Computed values

β-Si3N4(0001) with surface densities of 6.0 nm⁻² for NH2 and 6.0 nm⁻² for NH, band of the rock of CH3 bonded to N (mixed with the antisymmetric N-C stretch of CH3 bonded to N; the 4th highest in wavenumber of 4 such; one mode per cell) at the reacting site after the step N-H* + SiMe3(NMe2) → N-SiMe2(NMe2)* + CH4, supercell cross-section 1.5 nm² | DFT-PBEsol (remark: not checked against measurements; the product may have lower forms; rough, from few k-points) | in-plane IR intensity per cell (x + y): 0.9 km/mol
Ir(111), with a quarter layer of O in fcc hollows (2×2), band of the C-C stretch of CH3 bonded to C (mixed with the rock of CH3 bonded to C; bend of CH bonded to two C and Ru; one mode per cell) at the reacting site after the step Ru(EtCp)2 → C14H17Ru* + H* (Ru(EtCp)2 dissociates at a C-H bond of an ethyl's CH3), 1.0 nm² cell | rev-vdW-DF2 (remark: not checked against measurements; the product may have lower forms) | out-of-plane IR intensity per cell: 0.0 km/mol